Calculations on an O vacancy in amorphous InGaZnO4 of low density (4.75 g/cm³) (168-atom sample no. 7, Fermi level at the conduction band minimum, against ½O2) with DD-PBE0 (remark: a learned potential made the glass; not checked against measurements) yield a formation energy at the most stable site (charge +2) of 4.30 eV and a formation energy at the most stable site (charge 0) of 2.69 eV.